Simulation summary

- gaseous LaCl2(OSiMe3)⁻, doublet, anion of: dichloro(trimethylsiloxo)lanthanum: ωB97X-D3(BJ) La–Cl distance (center to ligand) 2.683 Å, interatomic distance d(La-O) 2.216 Å, angle subtended at La by two Cl atoms 115 deg, Cl–La–O valence angle 111 deg